At the r2SCAN meta-GGA level, RbMnOSe [Pmmn] shows an average volume of rubidium atoms by Bader partitioning of 27.4 Å³, an average volume of manganese atoms by Bader partitioning of 11.2 Å³, an average volume of oxygen atoms by Bader partitioning of 14.7 Å³ and an average volume of selenium atoms by Bader partitioning of 35.3 Å³.

According to r²SCAN+rVV10, C₁₀H₇FN₂O₂ [No. 4] has an average volume of carbon atoms by Bader partitioning of 9.0 Å³, an average volume of hydrogen atoms by Bader partitioning of 5.1 Å³, an average volume of oxygen atoms by Bader partitioning of 19.1 Å³, an average volume of nitrogen atoms by Bader partitioning of 13.9 Å³ and an average volume of fluorine atoms by Bader partitioning of 16.9 Å³.

According to r²SCAN+rVV10, As₂La₄Sb [No. 63] has an average volume of lanthanum atoms by Bader partitioning of 27.2 Å³, an average volume of antimony atoms by Bader partitioning of 47.3 Å³ and an average volume of arsenic atoms by Bader partitioning of 35.6 Å³.

At the r²SCAN+rVV10 level, Au₃BrCl₂Cs₆ [No. 12] shows an average volume of cesium atoms by Bader partitioning of 40.1 Å³, an average volume of gold atoms by Bader partitioning of 50.7 Å³, an average volume of bromine atoms by Bader partitioning of 47.0 Å³ and an average volume of chlorine atoms by Bader partitioning of 40.2 Å³.

At the r2SCAN meta-GGA level, Au₃Ba₂Mg [No. 69] shows an average volume of barium atoms by Bader partitioning of 28.4 Å³, an average volume of magnesium atoms by Bader partitioning of 12.1 Å³ and an average volume of gold atoms by Bader partitioning of 36.1 Å³.

At the r²SCAN+U level, CeCl₈Na₂U [No. 10] shows an average volume of sodium atoms by Bader partitioning of 9.6 Å³, an average volume of cerium atoms by Bader partitioning of 20.4 Å³, an average volume of uranium atoms by Bader partitioning of 22.1 Å³ and an average volume of chlorine atoms by Bader partitioning of 36.4 Å³.

At the r2SCAN meta-GGA level, Co₄FeNi₄ [No. 139] shows an average volume of iron atoms by Bader partitioning of 10.3 Å³, an average volume of cobalt atoms by Bader partitioning of 10.7 Å³ and an average volume of nickel atoms by Bader partitioning of 10.9 Å³.

At the r²SCAN+rVV10 level, AuBr₂Cs₆H₃ [No. 12] shows an average volume of cesium atoms by Bader partitioning of 41.5 Å³, an average volume of gold atoms by Bader partitioning of 49.2 Å³, an average volume of hydrogen atoms by Bader partitioning of 21.8 Å³ and an average volume of bromine atoms by Bader partitioning of 46.6 Å³.

According to r2SCAN meta-GGA, LuPPt [No. 187] has an average volume of lutetium atoms by Bader partitioning of 13.8 Å³, an average volume of platinum atoms by Bader partitioning of 22.5 Å³ and an average volume of phosphorus atoms by Bader partitioning of 18.2 Å³.

According to r2SCAN meta-GGA, NiPtAg2 [P4mm] has an average volume of nickel atoms by Bader partitioning of 11.0 Å³, an average volume of platinum atoms by Bader partitioning of 17.3 Å³ and an average volume of silver atoms by Bader partitioning of 16.1 Å³.

According to r²SCAN+rVV10, K₂Se₂Zn [No. 72] has an average volume of potassium atoms by Bader partitioning of 22.5 Å³, an average volume of zinc atoms by Bader partitioning of 13.7 Å³ and an average volume of selenium atoms by Bader partitioning of 42.4 Å³.

According to r2SCAN meta-GGA, Ir₃Si [No. 140] has an average volume of iridium atoms by Bader partitioning of 15.8 Å³ and an average volume of silicon atoms by Bader partitioning of 7.4 Å³.

According to r2SCAN meta-GGA, Mo₁₄NbW [No. 123] has an average volume of niobium atoms by Bader partitioning of 14.1 Å³, an average volume of tungsten atoms by Bader partitioning of 17.1 Å³ and an average volume of molybdenum atoms by Bader partitioning of 15.8 Å³.

At the r2SCAN meta-GGA level, Ca₂LaO₆Rh [No. 14] shows an average volume of calcium atoms by Bader partitioning of 12.1 Å³, an average volume of lanthanum atoms by Bader partitioning of 18.2 Å³, an average volume of rhodium atoms by Bader partitioning of 10.2 Å³ and an average volume of oxygen atoms by Bader partitioning of 13.9 Å³.

According to r2SCAN meta-GGA, GaSn₃Zr₅ [No. 193] has an average volume of zirconium atoms by Bader partitioning of 16.9 Å³, an average volume of gallium atoms by Bader partitioning of 20.9 Å³ and an average volume of tin atoms by Bader partitioning of 29.3 Å³.

At the r2SCAN meta-GGA level, Y2Pd2Ag [P4/mbm] shows an average volume of yttrium atoms by Bader partitioning of 15.5 Å³, an average volume of palladium atoms by Bader partitioning of 25.2 Å³ and an average volume of silver atoms by Bader partitioning of 25.8 Å³.